{"compound": "Cr₃V₂Ba₅O₁₄", "space_group": "No. 156", "method": "PBE+U", "ΔE_f [eV atom⁻¹]": -2.7}
{"compound": "Fe₁₇Dy₂C₃", "space_group": "No. 166", "method": "PBE", "ΔE_f [eV atom⁻¹]": -0.1}
{"compound": "MgCd2Mn3Te6", "space_group": "P4/mmm", "method": "PBE", "remark": "doubtful: it includes the strain energy of another functional's geometry", "ΔE_f [eV atom⁻¹]": -0.2}
{"compound": "VGaO₄", "space_group": "No. 65", "method": "PBEsol", "ΔE_f [eV atom⁻¹]": -2.1}